{"formula": "polar orthorhombic (Pca21) Hf0.25Zr0.75O2 with Ga on 6.25% of the cation sites and compensating vacancies on 1.56% of the O sites", "case": "stress-free, one quasi-random Zr23Hf7Ga2O63 cell, single domain, axis 1 the long one and 3 along the polarization as counted from fluorite", "xc": "r2SCAN", "remark": "not checked against measurements", "stiffness tensor element c11 [GPa]": 306, "stiffness tensor element c22 [GPa]": 382, "stiffness tensor element c33 [GPa]": 391, "stiffness tensor element c23 [GPa]": 130, "stiffness tensor element c13 [GPa]": 93, "stiffness tensor element c12 [GPa]": 119}
{"formula": "wurtzite ZnO with Cd on 8.33% of the cation sites", "case": "(0001) film at +2% biaxial strain, one quasi-random Zn44Cd4O48 cell, single domain", "xc": "r2SCAN", "remark": "not checked against measurements", "stiffness tensor element c11 [GPa]": 196, "stiffness tensor element c12 [GPa]": 116, "stiffness tensor element c13 [GPa]": 104, "stiffness tensor element c33 [GPa]": 169, "stiffness tensor element c44 [GPa]": 40}
{"formula": "Pca2₁ ZrO2 with 3.12% Sc on cation sites and 1.56% H on anion sites", "case": "zero external stress, one Zr31ScO63H SQS supercell, one domain, index 1 for the long axis and 3 for the polar axis, pointing along P relative to fluorite", "xc": "r2SCAN+rVV10", "remark": "not checked against measurements", "stiffness tensor element c11 [GPa]": 374, "stiffness tensor element c22 [GPa]": 383, "stiffness tensor element c33 [GPa]": 374, "stiffness tensor element c23 [GPa]": 125, "stiffness tensor element c13 [GPa]": 110, "stiffness tensor element c12 [GPa]": 145}
{"formula": "Pca2₁ HfO2 with 12.5% V on cation sites and 6.25% N on anion sites", "case": "zero external stress, one Hf28V4O60N4 SQS supercell, one domain, index 1 for the long axis and 3 for the polar axis, pointing along P relative to fluorite", "xc": "PBEsol", "remark": "not checked against measurements", "stiffness tensor element c11 [GPa]": 262, "stiffness tensor element c22 [GPa]": 367, "stiffness tensor element c33 [GPa]": 350, "stiffness tensor element c23 [GPa]": 130, "stiffness tensor element c13 [GPa]": 77, "stiffness tensor element c12 [GPa]": 117}
{"formula": "cation-codoped polar orthorhombic ZrO2 containing Zn (6.25% of cation sites) and Mo (6.25% of cation sites)", "case": "zero external stress, one Zr28Zn2Mo2O64 SQS supercell, one domain, index 1 for the long axis and 3 for the polar axis, pointing along P relative to fluorite", "xc": "r2SCAN", "remark": "not checked against measurements", "stiffness tensor element c11 [GPa]": 217, "stiffness tensor element c22 [GPa]": 330, "stiffness tensor element c33 [GPa]": 341, "stiffness tensor element c23 [GPa]": 99, "stiffness tensor element c13 [GPa]": 47, "stiffness tensor element c12 [GPa]": 67}
{"formula": "Hf0.5Zr0.5O2:N,F in the polar Pca21 orthorhombic phase, 3.12% N and 3.12% F anion-site substitution", "case": "zero external stress, one Hf16Zr16O60N2F2 SQS supercell, one domain, index 1 for the long axis and 3 for the polar axis, pointing along P relative to fluorite", "xc": "r2SCAN+rVV10", "remark": "not checked against measurements", "stiffness tensor element c11 [GPa]": 395, "stiffness tensor element c22 [GPa]": 404, "stiffness tensor element c33 [GPa]": 403, "stiffness tensor element c23 [GPa]": 135, "stiffness tensor element c13 [GPa]": 117, "stiffness tensor element c12 [GPa]": 152}
{"formula": "wurtzite ZnO with Sn on 2.08% of the cation sites and compensating vacancies on 2.08% of the cation sites", "case": "stress-free, one quasi-random Zn46SnO48 cell, single domain", "xc": "LDA", "remark": "not checked against measurements; the gap is narrow, which makes responses unsure", "stiffness tensor element c11 [GPa]": 206, "stiffness tensor element c12 [GPa]": 130, "stiffness tensor element c13 [GPa]": 112, "stiffness tensor element c33 [GPa]": 206, "stiffness tensor element c44 [GPa]": 37}
{"formula": "Be-Hf co-doped wurtzite GaN with 4.17% Be and 4.17% Hf on the cation sites", "case": "fully relaxed, single Ga44Be2Hf2N48 SQS, single domain", "xc": "r2SCAN", "remark": "not checked against measurements", "stiffness tensor element c11 [GPa]": 348, "stiffness tensor element c12 [GPa]": 131, "stiffness tensor element c13 [GPa]": 100, "stiffness tensor element c33 [GPa]": 376, "stiffness tensor element c44 [GPa]": 94}
{"formula": "cation-codoped polar orthorhombic HfO2 containing Ga (9.38% of cation sites) and V (9.38% of cation sites)", "case": "zero external stress, one Hf26Ga3V3O64 SQS supercell, one domain, index 1 for the long axis and 3 for the polar axis, pointing along P relative to fluorite", "xc": "PBEsol", "remark": "not checked against measurements", "stiffness tensor element c11 [GPa]": 236, "stiffness tensor element c22 [GPa]": 340, "stiffness tensor element c33 [GPa]": 347, "stiffness tensor element c23 [GPa]": 124, "stiffness tensor element c13 [GPa]": 71, "stiffness tensor element c12 [GPa]": 95}
{"formula": "Pca2₁ ZrO2 with 6.25% Y on cation sites and 3.12% Cl on anion sites", "case": "zero external stress, one Zr30Y2O62Cl2 SQS supercell, one domain, index 1 for the long axis and 3 for the polar axis, pointing along P relative to fluorite", "xc": "r2SCAN+rVV10", "remark": "not checked against measurements", "stiffness tensor element c11 [GPa]": 353, "stiffness tensor element c22 [GPa]": 349, "stiffness tensor element c33 [GPa]": 335, "stiffness tensor element c23 [GPa]": 112, "stiffness tensor element c13 [GPa]": 98, "stiffness tensor element c12 [GPa]": 138}
{"formula": "wurtzite ZnS alloyed with Mg at 25% of the cation sites", "case": "fully relaxed, single Zn36Mg12S48 SQS, single domain", "xc": "r2SCAN+rVV10", "remark": "not checked against measurements", "stiffness tensor element c11 [GPa]": 117, "stiffness tensor element c12 [GPa]": 59, "stiffness tensor element c13 [GPa]": 48, "stiffness tensor element c33 [GPa]": 134, "stiffness tensor element c44 [GPa]": 25}
{"formula": "wurtzite GaN with Sr on 8.33% of the cation sites and Sn on 8.33% of the cation sites", "case": "stress-free, one quasi-random Ga40Sr4Sn4N48 cell, single domain", "xc": "PBEsol", "remark": "not checked against measurements", "stiffness tensor element c11 [GPa]": 278, "stiffness tensor element c12 [GPa]": 116, "stiffness tensor element c13 [GPa]": 95, "stiffness tensor element c33 [GPa]": 297, "stiffness tensor element c44 [GPa]": 74}
{"formula": "wurtzite GaN with Zn on 8.33% of the cation sites and Zr on 8.33% of the cation sites", "case": "(0001) film at +2% biaxial strain, one quasi-random Ga40Zn4Zr4N48 cell, single domain", "xc": "r2SCAN", "remark": "not checked against measurements", "stiffness tensor element c11 [GPa]": 295, "stiffness tensor element c12 [GPa]": 108, "stiffness tensor element c13 [GPa]": 95, "stiffness tensor element c33 [GPa]": 296, "stiffness tensor element c44 [GPa]": 89}
{"formula": "cation-codoped polar orthorhombic Hf0.5Zr0.5O2 containing La (12.5% of cation sites) and Mo (6.25% of cation sites)", "case": "zero external stress, one Hf13Zr13La4Mo2O64 SQS supercell, one domain, index 1 for the long axis and 3 for the polar axis, pointing along P relative to fluorite", "xc": "r2SCAN", "remark": "not checked against measurements", "stiffness tensor element c11 [GPa]": 212, "stiffness tensor element c22 [GPa]": 324, "stiffness tensor element c33 [GPa]": 323, "stiffness tensor element c23 [GPa]": 120, "stiffness tensor element c13 [GPa]": 67, "stiffness tensor element c12 [GPa]": 96}
{"formula": "polar orthorhombic (Pca21) HfO2 with Ba on 6.25% of the cation sites and compensating vacancies on 3.12% of the O sites", "case": "(001) thin film under -2% epitaxial strain, equal biaxial, one Hf30Ba2O62 SQS supercell, single-domain, Cartesian 1 along the longest lattice vector of the polar cell, 3 along +P with fluorite as the zero of polarization", "xc": "r2SCAN+rVV10", "remark": "not checked against measurements", "stiffness tensor element c11 [GPa]": 424, "stiffness tensor element c22 [GPa]": 345, "stiffness tensor element c33 [GPa]": 375, "stiffness tensor element c23 [GPa]": 131, "stiffness tensor element c13 [GPa]": 131, "stiffness tensor element c12 [GPa]": 176}
{"formula": "cation-codoped polar orthorhombic Hf0.5Zr0.5O2 containing Ba (3.12% of cation sites) and Ta (6.25% of cation sites)", "case": "zero external stress, one Zr15Hf14Ta2BaO64 SQS supercell, one domain, index 1 for the long axis and 3 for the polar axis, pointing along P relative to fluorite", "xc": "PBEsol", "remark": "not checked against measurements", "stiffness tensor element c11 [GPa]": 349, "stiffness tensor element c22 [GPa]": 366, "stiffness tensor element c33 [GPa]": 346, "stiffness tensor element c23 [GPa]": 124, "stiffness tensor element c13 [GPa]": 107, "stiffness tensor element c12 [GPa]": 142}